According to optPBE-vdW, tetragonal Al₄AsS₃ [I4/mmm] has an E_f of -0.63 eV atom⁻¹.
According to mBEEF, NaLi2F3 [Immm] has an E_f of -3.09 eV atom⁻¹.